Simulation summary

PET-OMat-S (machine-learned potential) run on Pb3SSeTe (P3m1, no. 156) finished: lowest optical-branch frequency at the BZ center (negative for an imaginary mode) = 16.97 cm-1
PBEsol run on A15 triniobium tin (Pm-3n, no. 223), uniaxial ε_[111] = +2%, ε⊥ = 0 finished: lowest optical-branch frequency at the BZ center (negative for an imaginary mode) = 83.79 cm-1
r2SCAN run on AgCuIn2S4 (I-42m, no. 121) finished: lowest optical-branch frequency at the BZ center (negative for an imaginary mode) = 48.46 cm-1, κl,avg (300 K) = 3.038 W/mK, lattice thermal conductivity perpendicular to the c axis at room temperature = 3.237 W/mK, lattice thermal conductivity (κxx + κyy + κzz)/3 at room temperature with one isotope per element = 3.049 W/mK
PET-MAD-S 1.6 (machine-learned potential) run on BGa4P4Sb (R3m, no. 160) finished: lowest optical-branch frequency at the BZ center (negative for an imaginary mode) = 47.17 cm-1
HSEsol run on hcp hafnium, -0.5% isotropic strain within the (10-10) plane finished: lowest optical-branch frequency at the BZ center (negative for an imaginary mode) = 75.61 cm-1
r²SCAN+rVV10 run on SSe5W2Zr (P3m1, no. 156) finished: lowest optical-branch frequency at the BZ center (negative for an imaginary mode) = 20.79 cm-1
CHGNet 0.3.0 (machine-learned potential) run on CaIn2La4N2Sr (I4/mmm, no. 139) finished: lowest optical-branch frequency at the BZ center (negative for an imaginary mode) = -300.0 cm-1
EAM (force field) run on Ag2Cu3Ta (P4mm, no. 99), external pressure of 16 GPa (remark: doubtful: it relaxed to a cell whose proportions differ from the given one's by over 8%) finished: lowest optical-branch frequency at the BZ center (negative for an imaginary mode) = 71.64 cm-1
optPBE-vdW run on S5SeW2Zr (Cm, no. 8), +2.25% isotropic strain within the (001) plane finished: lowest optical-branch frequency at the BZ center (negative for an imaginary mode) = 53.39 cm-1
HSE06 run on VIr5 (P4/mmm) finished: lowest optical-branch frequency at the BZ center (negative for an imaginary mode) = 70.43 cm-1
r2SCAN run on Hg4S2SeTe (Cm, no. 8) finished: lowest optical-branch frequency at the BZ center (negative for an imaginary mode) = 12.43 cm-1
r²SCAN+D3(BJ) run on ZrSnS2Te2 (P3m1) finished: lowest optical-branch frequency at the BZ center (negative for an imaginary mode) = 21.72 cm-1
HSE12s run on Ir5Pt (Cmmm, no. 65) finished: lowest optical-branch frequency at the BZ center (negative for an imaginary mode) = 117.7 cm-1
r2SCAN run on GeRu5 (P-3m1, no. 164), constrained to the Fe5Ge lattice finished: lowest optical-branch frequency at the BZ center (negative for an imaginary mode) = -122.8 cm-1
WC run on wurtzite ZnTe (P63mc), +3% biaxial strain in the (11-20) plane finished: lowest optical-branch frequency at the BZ center (negative for an imaginary mode) = 42.26 cm-1
r2SCAN run on L12 TiAl3 (Pm-3m), +1% biaxial strain in the (001) plane finished: lowest optical-branch frequency at the BZ center (negative for an imaginary mode) = 260.7 cm-1